* Co2Ni3Si10 (Immm, no. 71), +3% uniaxial strain along [100]: SevenNet-l3i5 (machine-learned potential) ΔE vs. the undeformed cell 3.612 meV/atom, uniaxial tensile stress (negative in compression) 3.041 GPa
* PtPdSi2 (Pmc21), +2% uniaxial strain along [001]: PET-MAD-S 1.6 (machine-learned potential) ΔE vs. the undeformed cell 2.487 meV/atom, uniaxial tensile stress (negative in compression) 2.621 GPa